With r2SCAN+rVV10, we obtain for tetragonal CTe2 (carbon ditelluride) (space group #136) a conduction-band effective mass of 0.61 m₀.

With GGA-PBEsol, we obtain for tetragonal Sr2AgLiTe2F2 (space group #115) a conduction-band effective mass of 0.23 m₀.